| Crystal | System | Method | Remark | IR band intensity per simulation cell (electric field along the surface normal) [km/mol] |
|---|---|---|---|---|
| (111) face of silicon with one hydrogen atom chemisorbed on each outermost atom | band of the bend of SiH bonded to three Si (8 modes per cell) at the reacting site before the step Si-H* + MoO2Cl2 → Si-MoO2Cl* + HCl, supercell cross-section 1.2 nm² | PBEsol | not checked against measurements | 0.0 |